gas-phase dissociative ionization e⁻ + dmap → (CH3)2NCH2C(O)CH3 + H⁺ + 2 e⁻, parent molecule: 1-dimethylamino-2-propoxyl radical
functional: PBE0-D3(BJ)//ωB97X-D3(BJ)
remark: not checked against measurements
thermochemical threshold energy at 0 K: 14.40 eV

splitting of surface-bound MoH into adsorbed molybdenum and hydrogen atoms on Mo(321)
functional: rev-vdW-DF2
remark: this method puts whole depositions too far uphill
reaction energy (each species adsorbed separately): -0.08 eV

I in place of one Ti atom in the top plane of the Si/Ti-terminated C54-TiSi2(131) surface, c > b > a cell setting, I does not stay on the site when relaxed
functional: rev-vdW-DF2
remark: metastable, as the impurity lies lower away from the site
height of I above the clean surface's top atoms: 1.73 Å
displacement of I from the lattice site: 2.27 Å
distance from I to the nearest Si: 2.80 Å
distance from I to the nearest Ti: 2.95 Å
Bader charge of I: -0.41 e
largest displacement of a host atom: 0.19 Å

amorphous mixed oxide of indium, gallium and zinc in the atomic proportions 3:1:1, O atom (bonded to 2 In and 1 Ga at 1.84 to 2.17 Å), pristine, quenched model 4
functional: LAK on r2SCAN geometries
remark: such values missed their lab check; a learned potential made the glass; the sign means little, as η is near 1
quadrupole coupling C_Q of ¹⁷O: -2.45 MHz

conversion of the ring species cyclo[CH(SiH2)CHCHCHCH]* to cyclo[CH(SiH)CHCHCHCH]* with release of H* onto Ni/Si-terminated NiSi(111)
functional: rev-vdW-DF2
remark: the surface itself rearranges; a lower path, on which other bonds change too, may exist
Si-H distance in the transition state (breaking bond): 2.20 Å
magnitude of the transition state's imaginary frequency (rigid slab): 377 cm-1
net Bader charge on the adsorbate in the transition state: -1.77 e
zero-point correction to the forward barrier: -0.07 eV

single Na atom on freestanding 1T-PtSe2 monolayer with two Se vacancies at nearest sites on opposite faces
functional: rev-vdW-DF2 on r2SCAN+rVV10 geometries
remark: the same calculation in r2SCAN+rVV10 missed its lab check
binding energy (at its deepest site, against the free atom, positive if bound): 2.45 eV
energy relative to the free atom (at the transition state for passing through): -0.76 eV
energy relative to an adatom on the pristine sheet (at its deepest site): -0.96 eV
energy relative to an adatom on the pristine sheet (at the transition state for passing through): 0.74 eV

amorphous In-Zn oxide (In:Zn = 1:1), O atom (bonded to 2 In and 2 Zn; 3.09 Å from the defect) at an O vacancy (charge +2; the missing O was bonded to 3 In; nearest metals In at 1.9 Å, In at 2.1 Å, In at 2.6 Å, Zn at 2.9 Å and Zn at 3.3 Å)
functional: LAK on r2SCAN geometries
remark: such values missed their lab check; a learned potential made the glass
quadrupole coupling C_Q of ¹⁷O: 3.01 MHz

gas-phase reaction GeMe3(OtBu) → GeMe3(OH) + Me2C=CH2
functional: PBE0-D3(BJ)
magnitude of the transition state's imaginary frequency: 1733 cm-1
C-H distance in the transition state (breaking bond): 1.325 Å
O-C distance in the transition state (breaking bond): 2.010 Å
O-H distance in the transition state (forming bond): 1.303 Å

splitting of Rh(C2H5)F3* into RhF3* + C2H5* on the mixed aluminum/rhodium-terminated RhAl(110) surface
functional: rev-vdW-DF2
remark: this method puts whole depositions too far uphill
reaction energy (each species adsorbed separately): 1.19 eV

an adlayer of CH2CHCH2 on Pt(111), 1.29 nm² cell
functional: r2SCAN+rVV10//rev-vdW-DF2
remark: a forced packing, past saturation
mean formation energy per adsorbate (7.0 per nm², against CH4(g) and H2(g)): 3.25 eV

face-centered cubic iridium, substitutional copper impurity (Cu_Ir)
functional: RPBE
remark: the same calculation in PBEsol missed its lab check
relaxation volume: -1.6 Å³
slope of the formation energy with tensile biaxial strain in the (111) plane: 50 meV/%
slope of the formation energy with tensile strain under uniaxial stress along [100]: 15 meV/%

gaseous ZrF(OH)3, name: fluorotrihydroxozirconium
functional: binary-encounter-Bethe (BEB) theory on Hartree-Fock orbitals with an ωB97M-V threshold
remark: not checked against measurements; Hartree-Fock's electronic state may differ from DFT's
electron-impact ionization rate coefficient (Maxwellian electrons, kT = 2 eV): 6.8e-17 m³/s
electron-impact ionization rate coefficient (Maxwellian electrons, kT = 3 eV): 8.3e-16 m³/s
electron-impact ionization rate coefficient (Maxwellian electrons, kT = 5 eV): 7.4e-15 m³/s
electron-impact ionization rate coefficient (Maxwellian electrons, kT = 10 eV): 4.9e-14 m³/s

amorphous SiO2 with 4.1 OH/nm², reaction [C4H9O3P]H* + Hf(OtBu)4 → [C4H9O3P]Hf(OtBu)3* + tBuOH (Hf(OtBu)4 = tetrakis(tert-butoxo)hafnium) at a full inhibitor layer of butylphosphonic acid (bound by BuPO3H2 + OH* → PC4H10O3* + H2O; 3.4 per nm²), supercell area 1.45 nm², p_gas = 10 Pa
functional: transition-state theory on r2SCAN+rVV10
remark: not checked against measurements; a chelated product may be lower; from a constrained structure, not a true saddle; one patch of a glass that a learned potential made; the slab has a lower form; the top may be a constrained point on the way into the layer; with estimated vibrations
log10 of the reverse rate constant in s⁻¹ (250 °C): 11.4

diamond cubic elemental silicon, nitrogen at an interstitial site (N_i), lowest-energy structure taken separately for each charge
functional: r2SCAN
lowest principal value of the elastic dipole (positive if it expands the crystal) (charge -1, Fermi level at the valence band top): 0.3 eV
middle principal value of the elastic dipole (positive if it expands the crystal) (charge -1, Fermi level at the valence band top): 0.4 eV
highest principal value of the elastic dipole (positive if it expands the crystal) (charge -1, Fermi level at the valence band top): 17.9 eV

Pca2₁ HfO2 with 3.12% Mg on cation sites, compensated by vacancies on 1.56% of O sites, at zero stress, single quasirandom Hf31MgO63 supercell without domain walls, tensor axes: 1 long axis, 3 along P (P = 0 in fluorite)
functional: LDA
remark: not checked against measurements
piezoelectric constant e33: -1.33 C/m²
piezoelectric constant e31: -1.12 C/m²
piezoelectric constant e32: -1.32 C/m²
piezoelectric constant e15: -0.15 C/m²
piezoelectric constant e24: 0.69 C/m²

the reaction Al(N(CH3)2)3* → Al(N(CH3)2)2* + N(CH3)2* on Al-terminated γ-TiAl(110)
functional: optB88-vdW//rev-vdW-DF2
remark: the same calculation in rev-vdW-DF2 missed its lab check
activation barrier from the adsorbed reactant: 0.62 eV
energy of the transition state relative to the gas-phase reactant: -2.13 eV

regular near-interface Si-Si bond in SiO2/Si(001) after H addition (model 2), 1.9 angstroms inside the silicon from interface 1
functional: HISS
remark: one site in one model; not checked against measurements
binding energy (positive if bound) relative to a free H atom (charge +1 before and after): 3.66 eV
binding energy (positive if bound) relative to a free H atom (Fermi level at the VBM of Si): 2.33 eV
binding energy (positive if bound) relative to a free H atom (Fermi level at mid-gap of Si): 1.63 eV
binding energy (positive if bound) relative to a free H atom (Fermi level at the CBM of Si): 1.59 eV

H interstitial in amorphous In-Ga-O (In:Ga = 1:5), charge: -1, H–Ga bond: 1.53 Å, nearest O to H: 2.44 Å
functional: r2SCAN
remark: a learned potential made the glass; this method's wavenumbers just missed their lab check
highest harmonic wavenumber of H: 2075 cm-1
Bader charge of H: -0.37 e

hafnium mononitride [Fm-3m, #225], vacancy-mediated manganese diffusion, substitutional on the N site, paired with a N vacancy, chemical potentials limited by the elemental phases or spontaneous vacancy formation, competing compounds neglected
functional: PBEsol on r2SCAN geometries
remark: the same calculation in r2SCAN missed its lab check; diffusion in real samples may be far faster
activation energy of diffusion with equilibrium vacancies (Hf-rich): 2.32 eV
activation energy of diffusion with equilibrium vacancies (N-rich): 4.22 eV

gas-phase MoF5 + BH3 ligand-exchange product complex before dissociation into MoHF4 and BH2F, spin doublet
functional: ωB97X-D3(BJ)
Mo-F distance (bond that the reaction breaks): 2.20 Å
Mo-F Mayer bond order (bond that the reaction breaks): 0.28
B-H distance (bond that the reaction breaks): 4.11 Å
B-H Mayer bond order (bond that the reaction breaks): 0.00
Mo-H distance (bond that the reaction forms): 1.66 Å
Mo-H Mayer bond order (bond that the reaction forms): 0.96

Mg substituting for Al at the (112)[1-10] symmetric tilt grain boundary in θ-CuAl2, substituting for Al 2.4 Å from the boundary plane, one solute atom per 0.83 nm²
functional: r2SCAN
remark: not checked against measurements
segregation energy from a substitutional site in bulk CuAl2 (negative if bound): -0.24 eV

the second transition state in the aqueous cleavage of the Si-O bond of Si(NHSiH3)(OSiH3)(OH)-OSiH3 (a cluster model of silicon oxynitride) by H3PO4, 3 further explicit waters, etchant at 1 mol/L, associative path; at this point: 2 H transfers
functional: B3LYP-D4/C-PCM
Si-O distance (bond to the leaving group): 1.863 Å
magnitude of the imaginary frequency: 430 cm-1

gas-phase reaction TaF4(OH) → TaF4 + OH
functional: a collision-limit estimate on PBE0-D3(BJ)
remark: not checked against measurements
log10 of an upper bound on the high-pressure rate constant in s⁻¹ (200 °C): -34.0
log10 of an upper bound on the high-pressure rate constant in s⁻¹ (300 °C): -24.9
log10 of an upper bound on the high-pressure rate constant in s⁻¹ (400 °C): -18.6

formation of 2 OH* from H2O* and O* on the Si-terminated (110) facet of Mo3Si
functional: r2SCAN+rVV10//rev-vdW-DF2
remark: the same calculation in rev-vdW-DF2 missed its lab check; a lower minimum lies just before the saddle; the top lies below the separated reactants or products
activation barrier from the separately adsorbed reactants: -0.23 eV